DFT results

Compound	Symmetry	Case	Theory	Result
NiCoGeSi	Pmc2_1	uniaxial [100] strain of +3%	r2SCAN meta-GGA	electronic density of states near the Fermi level (within about 0.2 eV) 0.269 states/eV per atom
ordered GaTe0.5Se0.5	P-6m2	-	revPBE+D3(BJ)	average volume per atom 26.6 Å³ per atom